{"formula": "Sc2Ti2O7", "sg": "C2/m", "xc": "PET-OMAD-S (machine-learned potential)", "atomic volume [Å³ per atom]": 13.0}
{"formula": "MgO5Ta2", "sg": "Cmcm, orthorhombic", "xc": "TASK", "calculated band gap [eV]": 0.00}